Computed values

amorphous In-Zn mixed oxide with a molar In-to-Zn ratio of 2:1, O atom (bonded to 3 In and 1 Zn at 2.14 to 2.30 Å), no defects, quench #3 / r²SCAN with semicore states (remark: such values missed their lab check; a learned potential made the glass) / oxygen-17 quadrupolar coupling C_Q 3.91 MHz
2×1 dimer-reconstructed diamond(100) surface, one H per dimer atom, etch step (*C)2(*CH)CH + H(g) → (*C)(*CH)CH2 + *C• (H• breaking the C-C back bond), 1.01 nm² supercell / r²SCAN+rVV10 (remark: not checked against measurements) / binding energy of the reactant on the surface before reaction (negative if bound) -0.09 eV / reaction energy from the separated reactants to the product 0.51 eV
1T-PtSe2 monolayer, free-standing, with one top-side Se point vacancy and one Sr atom / rev-vdW-DF2 on r²SCAN+rVV10 geometries (remark: the same calculation in r2SCAN+rVV10 missed its lab check) / adsorption energy at the most stable site, relative to the isolated atom (positive = bound) 3.82 eV / energy at the penetration transition state, referenced to the free atom -1.48 eV / energy of the most strongly bound site measured from the adatom state on the pristine sheet -1.59 eV / energy difference between the penetration transition state and an adatom on the pristine sheet, positive if the transition state is higher 0.76 eV
monoclinic hafnium(IV) oxide in P2_1/c, Os_{Hf} defect, charge +2, spin 1, about C1 symmetry, nucleus: O with 1 Os at 1.97 Å and 2 Hf at 2.12 Å, 1.97 Å from the atom with the most spin / HSE / PAW-sphere p spin population of the atom 0.033 electrons
encounter complex of ZrF4 and (CH3)3CNH2 in the gas-phase protolysis yielding Zr((CH3)3CNH)F3 and HF, calculated as a singlet / ωB97X-D3(BJ) / d(H–F) for the bond formed by the reaction 2.54 angstrom / Mayer bond index of the H-F bond that the reaction creates 0.00
amorphous SiO2 with one OH group per six Si atoms (Si36O75H6 model), reaction Si-OH + HBr → Si-Br + H2O of one molecule with one Si-OH bond, on average for 3 bonds taken as representative / PBE0-D3(BJ) on r²SCAN+rVV10 geometries (remark: barely checked against measurements; the glass is a bond-switching model; probably about 0.2 eV too low, to judge by coupled cluster on molecules; a higher saddle may lie on the way; at some sites it includes a lasting rearrangement of the glass; at some sites a higher saddle may lie on the way) / ETS (vs. free gas + empty glass) 0.99 eV
MgZnO2 (Pmc21) with Ga on 3.12% of the Mg sites (6.6×10²⁰ cm⁻³), ordered alloy, periodic array of neutral dopants, at the undoped r2SCAN lattice, no spin-orbit coupling / r²SCAN (remark: not checked against measurements) / n/ND 1
rock-salt lead monosulfide, W_{Pb} defect, μi = μi(pure element) for every species / HSE (remark: a hybrid suits this metal reservoir poorly; not checked against measurements) / formation energy (EF = Eg/2) 1.62 eV / favored charge state for the Fermi level at the gap center 2 e / defect formation energy of the +4 charge state for EF at the valence band edge 0.24 eV / defect formation energy of the +3 charge state for EF at the valence band edge 0.47 eV / defect formation energy of the +2 charge state for EF at the valence band edge 0.82 eV / defect formation energy of the +1 charge state for EF at the valence band edge 1.35 eV
the gas-phase abstraction Ta(CH3O)5 + O → Ta(CH3O)4(HCHO) + OH / ωB97X-D3(BJ) / reaction entropy ΔSr (298 K, 1 bar) 30.1 J/(mol K) / ΔZPE of reaction -16.1 kJ mol⁻¹
N2H4* → NH2NH* + H* step on the (0001) facet of Ru precovered with 1.3 hfac per nm², 1.59 nm² cell, hfac: hexafluoroacetylacetonate / r²SCAN+rVV10//rev-vdW-DF2 (remark: the same calculation in rev-vdW-DF2 missed its lab check on clean surfaces' barriers; the clean surface's cell may differ in width) / change in transition-state energy from the clean surface, with both energies relative to the gas -0.39 eV
breakup of surface-bound SiBr3Cl into an adsorbed SiBr2Cl fragment and one bromine adatom on the scandium/silicon-terminated (010) face of ScSi (c the shortest axis, b the longest) / harmonic transition-state theory on RPBE//rev-vdW-DF2 (remark: it probably has a faster way to split; the saddle is mainly another motion than the bond's breaking) / log10 kf(200 °C) in s⁻¹ 12.3 / log10 kf(300 °C) in s⁻¹ 12.3 / log10 kf(400 °C) in s⁻¹ 12.3 / log10 of the reverse reaction rate per site in s⁻¹ at unit coverages and 300 °C -1.0 / log₁₀ of the surface reaction probability per collision from the gas phase at 300 °C 0.0
initially bare MgO(100), then modified (O replaced by 2 F: 5.7 per nm²), recoil ejection of MgF from the surface, kick along the outward normal to the group MgF as a whole with ligands that it shared with its neighbours, which has 1 Mg-O, 3 Mg-F and 2 F-Mg bonds to the surface and whose Mg lies 0.16 Å below the highest atom, 1.41 nm² cell at 0 K, one trajectory after a recoil of 16.85 eV / r²SCAN molecular dynamics / increase in potential energy at t = 50.87 fs 7.85 eV / increase in potential energy at t = 61.46 fs 8.74 eV / increase in potential energy at t = 73.65 fs 9.50 eV / increase in potential energy at t = 89.45 fs 9.90 eV / increase in potential energy at t = 108.72 fs 10.67 eV / increase in potential energy at t = 131.62 fs 11.61 eV
α-quartz silicon(IV) oxide in P3_221, N_{O}–Li_{i} complex, net magnetization 1 μB (q = +1), 0 μB (q = 0) / r²SCAN + one-dimensional multiphonon theory with HSE06 coupling (remark: from an extrapolated curve; such values missed their lab check badly, and real capture can be far faster) / direct non-radiative multiphonon capture cross-section for holes at 300 K, defect initially in charge state 0 1.3e-16 cm²
amorphous In-Ga mixed oxide with a molar In-to-Ga ratio of 1:5, Ga atom (bonded to 4 O; 2.57 Å from the defect) at interstitial H (charge -1; as a hydroxyl; nearest metals Ga at 2.6 Å, In at 2.7 Å, Ga at 2.8 Å, Ga at 2.9 Å and Ga at 3.2 Å) / r²SCAN (remark: such values missed their lab check; a learned potential made the glass; metals trap two of the electrons, and in HSE06 such forms are almost never as stable as charge +1; includes a lasting rearrangement of the glass) / gallium-71 quadrupolar coupling C_Q -12.9 MHz / asymmetry ηQ of the quadrupole coupling tensor 0.75
amorphous In-Ga mixed oxide with a molar In-to-Ga ratio of 1:1, Ga atom (bonded to 5 O at 1.87 to 2.02 Å), no defects, quench #5 / LAK on r²SCAN geometries (remark: such values missed their lab check; a learned potential made the glass) / gallium-71 quadrupolar coupling C_Q -14.7 MHz
α-aluminum(III) oxide in R-3c, Y_{Al}–O_{i} complex, C1 geometry, q = 0 / PBEsol at r²SCAN's lattice / O–O bond length at the defect 1.421 angstrom
(111) surface of iridium with 25% of its fcc hollows occupied by oxygen in a 2×2 superstructure, C atom (bonded to 3 H and C) of intact adsorbed (1,3-cyclohexadiene)(methylcyclopentadienyl)iridium, surface coverage 0.98 nm⁻² / r²SCAN on r²SCAN+rVV10 geometries (remark: partly dissociated, with a bond stretched by over 18%; a bond of the surface opens) / core-hole-induced increase in the adsorbate's Bader electron count (overestimates CT) 0.67
intermetallic Al3Ir in P6_3/mmc, freestanding (0001) thin film (t = 1.16 nm), 9 atomic layers, Al termination on both faces, as-cut d12 = 1.32 Å to the mixed Al/Ir subsurface layer / r²SCAN (remark: this method missed its lab check on elements' work functions; magnetic here, unlike the bulk, perhaps spuriously) / Φ 3.85 eV
reaction CoCp(CO)2* → Co(CO)2* + (Cp)* on Si-terminated CoSi2(111) precovered with 3.4 (Cp) per nm², supercell area of 1.49 nm² / harmonic transition-state theory on r²SCAN+rVV10//rev-vdW-DF2 (remark: the same calculation in rev-vdW-DF2 missed its lab check on clean surfaces' barriers; the barrier may be far too high, as the path may not begin at the reactant's lowest pose; the layer rearranges into a higher form than its reference, and a lower one may exist; the search may have missed a lower arrangement of the layer; DFT didn't follow the whole path; may be too fast, as any rise to the separated fragments isn't counted) / log10 kf(200 °C) in s⁻¹ -9.9 / log10 kf(300 °C) in s⁻¹ -6.1 / log10 kf(400 °C) in s⁻¹ -3.4 / log10 of the reactive sticking probability at 300 °C, assuming no blocking by the layer -17.0
intermetallic RuTi in Pm-3m, Au_{Ru} defect / optB86b-vdW on r²SCAN geometries (remark: not checked against measurements) / defect formation energy of dissolved Au, chemical potentials fixed by bulk Au and bulk Ru 1.49 eV
gaseous AsMe2(NHtBu), name: (tert-butylamino)dimethylarsine / r²SCAN-D4//ωB97X-D3(BJ) (remark: not checked against measurements) / first vertical ionization energy 8.01 eV / adiabatic ionization energy 7.19 eV
the reactant complex of the gas-phase abstraction WO2Cl2 + SiCl3 → WO2Cl + SiCl4, doublet / r²SCAN-D4//ωB97X-D3(BJ) (remark: not checked against measurements; strong spin-orbit coupling is left out) / H(298 K) − ΣH(free reactants, 298 K) -11.9 kJ mol⁻¹
bimolecular gas-phase exchange Zr(C2H5)F3 + Zn(C2H5)2 → Zr(C2H5)2F2 + Zn(C2H5)F / ωB97X-D3(BJ) / r(Zr–C) for the bond formed in the first product 2.21 angstrom / Mayer bond order of the first product's new zirconium–carbon bond 0.97 / Hirshfeld charge of Zr in the first product 0.83 e / Zn–F internuclear separation for the new bond in the second-listed product 1.76 angstrom / Zn–F Mayer bond order in the second product (new bond) 0.79 / Hirshfeld charge on Zn in the second product 0.56 e
HBr/SnO2(110) (rutile, 4.7 molecules nm⁻² adsorbed on the clean surface), 1.29 nm² supercell / rev-vdW-DF2//r²SCAN+rVV10 (remark: sensitive to the slab's thickness) / E_vac(modified) − E_vac(unmodified), each relative to the potential deep in the slab -0.79 eV